Simulation summary

Mg3WN4 [I4/mmm] was studied in r²SCAN, where its shear modulus G equals 154 GPa and its E equals 367 GPa.
Within r²SCAN, TiMnFe4 [F-43m] is found to have a shear modulus G of 86 GPa and an E of 218 GPa.
tetragonal MgCdTe2 [P-4m2] was studied in r2SCAN+rVV10, where its shear modulus G equals 13 GPa and its E equals 36 GPa.
Within r²SCAN, orthorhombic ErVO3 [Pnma] is found to have a shear modulus G of 95 GPa and an E of 247 GPa.
Within r²SCAN, orthorhombic Fe5B2 [Cmmm] is found to have a shear modulus G of 123 GPa and an E of 309 GPa.
Within r²SCAN, tetragonal AgCuI2 [I-42d] is found to have a shear modulus G of 9 GPa and an E of 25 GPa.
Within r²SCAN, rhombohedral Fe6CoSi [R-3m] is found to have a shear modulus G of 91 GPa and an E of 235 GPa.
Within r²SCAN, Tl2O3 [Ia-3] is found to have a shear modulus G of 34 GPa and an E of 94 GPa.